Simulation summary

[DFT (PBE)] CuBa2B2O6 (R-3m, rhombohedral), at 12 GPa: cell parameter a = 5.300 angstrom, unit-cell edge length c = 15.63 angstrom, mass per unit volume = 5.971 g/cc, mean nearest-neighbour distance = 1.685 angstrom
[DFT (PBE)] cadmium tin arsenide CdSnAs2 (P3m1, trigonal), at 3 GPa: cell parameter a = 4.307 angstrom, unit-cell edge length c = 7.003 angstrom, mass per unit volume = 5.622 g/cc, mean nearest-neighbour distance = 2.602 angstrom, average nearest-neighbor distance at the 4-coordinate As site = 2.642 angstrom; vs experiment: CdSnAs2 (chalcopyrite, I-42d) at ambient pressure: density = 5.72 g/cm³
[DFT (PBEsol)] titanium manganese indium arsenide Ti3Mn3InAs (Amm2, orthorhombic) (remark: doubtful): cell parameter a = 4.354 angstrom, length of lattice vector b = 6.220 angstrom, unit-cell edge length c = 8.534 angstrom, mass per unit volume = 7.158 g/cc, mean nearest-neighbour distance = 2.515 angstrom
[rev-vdW-DF2] ordered Sn0.75Ge0.25O (Cm, monoclinic): cell parameter a = 5.374 angstrom, length of lattice vector b = 5.368 angstrom, unit-cell edge length c = 9.468 angstrom, mass per unit volume = 5.991 g/cc, mean nearest-neighbour distance = 2.147 angstrom, β (conventional cell) = 90.14 deg